Calculated properties

crystal & symmetry & case & functional & result \\
\hline
MoSi$_2$(110)/monolayer GaSe & - & - & r2SCAN+rVV10 & unrelaxed work of separation 0.563 J/m²; spacing 2.94 Å; work function of the contact 4.18 eV; change of vacuum level on adding the sheet -0.239 eV \\
ZnGa2GeP4 & I-4 & (100) surface & r²SCAN & surface energy 1.0 J/m2 \\